formula, case, functional, result
PtNi2, "(010) film, about 11 Å thick, with Co for the outermost Ni", PBEsol, workfunction 5.29 eV
cubic perovskite SrSiO3, "silicon-site iridium, 25% Ir substitution", TASK, net spin magnetic moment per cell 0.997 μB; largest on-site spin moment 0.526 μB